Computed values

monoclinic ordered Bi$_{2}$Se$_{0.5}$Te$_{2.5}$ (space group C2/m, monoclinic) by HSE06 -> computed band gap 0.15 eV
tetragonal GaIn$_{2}$Rh$_{2}$Ru (space group I4/mmm, tetragonal) by PET-OMat-S (machine-learned potential) -> volume 16.0 Å³/atom
orthorhombic ordered In$_{0.8}$Ga$_{0.2}$P$_{0.8}$Sb$_{0.2}$ (space group Imm2, orthorhombic) by PBEsol -> formation energy -0.17 eV/atom
orthorhombic ThTeF$_{2}$ (space group Pmmn, orthorhombic), uniaxial [001] strain of -2.4% by OFR2 -> volume 18.8 Å³/atom
cubic ZnBa$_{2}$SbO$_{6}$ (space group Fm$\bar{3}$m, cubic) by SevenNet-0 (machine-learned potential) -> bulk modulus 102 GPa
LiZrPtGa (space group F-43m) by rSCAN -> volume 15.7 Å³/atom
cubic CrTa (space group Pm$\bar{3}$m, cubic) by r2SCAN (remark: without LO-TO splitting) -> highest zone-center phonon frequency 259 cm-1
Ir5GaAl4 (space group P4/mmm) by PET-MAD-S 1.6 (machine-learned potential) -> lowest optical phonon at the zone centre (negative if imaginary) 57.36 cm⁻¹
tetragonal InTa$_{3}$ (space group P4/mmm, tetragonal), +2.4% biaxial strain in (100), no Poisson relaxation by r2SCAN -> density of states within about 0.2 eV of the Fermi level 0.549 states/eV per atom, mean Fermi velocity 3.848 10⁵ m/s, energy relative to the unstrained cell 22.80 meV/atom, mean in-plane stress, positive in tension 7.706 GPa
Hf2TiRu3Fe3Sn3 (space group Imm2) by PBEsol (remark: without LO-TO splitting) -> highest zone-center phonon frequency 255 cm-1
cubic NbV (space group Fd$\bar{3}$m, cubic), lattice parameters set to TaNb values by AM05 (remark: doubtful) -> largest spin moment on one atom 0.314 μB
Al2O3 (space group P63/mmc), at 12 GPa by HLE16 -> computed smallest direct gap 6.114 eV; vs measured: Al2O3 (α (corundum), R-3c) at ambient pressure: band gap 9.0 eV (approximate value)